Simulation summary

Cu3Au3Sn2 [P-6m2, No. 187], +1.6% biaxial strain parallel to (10-10) / MACE-MPA-0 (machine-learned potential) / strain-induced change in total energy 0.934 meV atom⁻¹ / average of the two in-plane principal stresses (tension taken as positive) 0.553 GPa